First-principles data

compound, system, method, remark, result
CH3NCH2 adsorbed on Si-terminated TaSi2(10-12) precovered with 11.8 Si per nm², 1.53 nm² cell, RPBE//rev-vdW-DF2, the same calculation in rev-vdW-DF2 missed its lab check on clean surfaces, "adsorption energy, with more negative values meaning stronger binding -1.29 eV; ΔΔE_ads vs. clean surface (positive = weaker binding) -0.34 eV"
Pt(CH3)2(CO)2 adsorbed on Si-terminated PtSi(011) (axes b < a < c) precovered with 3.8 N(CH3)2 per nm², 1.58 nm² cell, RPBE//rev-vdW-DF2, the same calculation in rev-vdW-DF2 missed its lab check on clean surfaces, "adsorption energy, with more negative values meaning stronger binding 1.46 eV"
N2 adsorbed on bare hexagonal La2O3(0001), "coverage 0.83 per nm², intact", HSE06-D3//r²SCAN+rVV10, -, Ead (negative values indicate attraction to the surface) -0.23 eV
"SiH3(NEt2) adsorbed on Si(111), with one H on each top Si atom", "coverage 0.87 per nm², intact", rev-vdW-DF2//r²SCAN+rVV10, not checked against measurements, Ead (negative values indicate attraction to the surface) -0.38 eV